Calculated properties

We ran r2SCAN+SOC on the (001) Pt2Rh5 surface (space group #139) (13.4 Å thick film) and found that its theoretical band gap is 0.00 eV.
When Y3Se2 (space group #167) is calculated with HSEsol, the theoretical band gap is 0.00 eV.
We ran HSEsol on a film, in (100) orientation, of Ir8Fe3 (~8 Å thick ({510} of the parent cubic lattice), outermost Ir replaced by Rh) and found that its theoretical band gap is 0.00 eV.
We ran HISS on the (001) PdRb2H2 surface (space group #139) (19.0 Å thick film) and found that its theoretical band gap is 1.80 eV.
When the (100) surface of TaAlB (space group Cmcm) (6.6 Å film) is calculated with HSE06, the theoretical band gap is 0.00 eV.
We ran PBEsol on AgZnSr8 (space group #65) and found that its theoretical band gap is 0.00 eV.
When ordered Hf0.25Zr0.75O2 (space group #89) is calculated with r2SCAN, the theoretical band gap is 4.37 eV.
We ran r2SCAN+D3(BJ) on MgYAuCu (space group F-43m) and found that its theoretical band gap is 0.00 eV.